Calculated properties

crystal	space group	system	theory	result
rock-salt neodymium monoselenide	Fm3̄m, No. 225	-	MACE-MPA-0 (machine-learned potential)	isotropic aggregate V_P 3.876 km s⁻¹; transverse sound velocity v_t of the polycrystalline aggregate 1.973 km s⁻¹; Debye temperature derived from elastic moduli 220.2 K
ordered Ga₀.₅Al₀.₅As	P3m1, No. 156	(0001) plane strained biaxially by +2%	AM05	strain energy 8.479 meV per atom; average in-plane normal stress (+ tensile, − compressive) 2.972 GPa